Simulation summary

DFT-r2SCAN run on Bi2AgKSe4 (space group Imma, #74) finished: ρ_calc = 6.64 g/cm^3, energy relative to competing phases = 45 meV per atom, atomization energy per atom = 2.88 eV per atom
DFT-r2SCAN run on Ni7Y2 (space group R-3m, #166) finished: ρ_calc = 7.86 g/cm^3, energy relative to competing phases = -2 meV per atom, atomization energy per atom = 4.87 eV per atom, D(EF) = 0.76 per eV per atom
DFT-r2SCAN run on SnNi4Y (space group F-43m, #216) finished: ρ_calc = 8.58 g/cm^3, energy relative to competing phases = 49 meV per atom, atomization energy per atom = 4.66 eV per atom, D(EF) = 0.82 per eV per atom
DFT-r2SCAN run on TcV4As4 (space group I4/m, #87) finished: ρ_calc = 7.15 g/cm^3, energy relative to competing phases = 35 meV per atom, atomization energy per atom = 4.60 eV per atom, D(EF) = 0.69 per eV per atom